Crystal, Space group, Theory, Enthalpy of formation [eV/atom]
V5Se4, C2/m, r2SCAN, -0.88
YAl7N8, Cm, r2SCAN, -1.52
Li2Ga2SiS6, Fdd2, r²SCAN+rVV10, -1.04
Ca2NbO4, Pbam, r2SCAN, -3.08
YAsS, Pnma, r²SCAN+rVV10, -1.84
β-AgVO3, Cm, r²SCAN+rVV10, -1.88
MnPtZn2, Pmmn, r2SCAN, -0.49
double perovskite LiLa2NbO6, -, HSEsol, -3.24
Y2Ge2O7, P2_1/c, r2SCAN, -2.79
SnVO4, Cmmm, HSE06, -2.10
(NH4)2HgCl4, Cmce, HSE06+D3, -0.71
NaAg8Al4, I4/mmm, r2SCAN, -0.09
Ca2VN3, C2/c, r²SCAN+rVV10, -1.47
HfPtSi, Pnma, r2SCAN, -1.16
YCu2Al, Fm-3m, r2SCAN, -0.36
La3Ga5HfO14, P321, HSE06, -2.75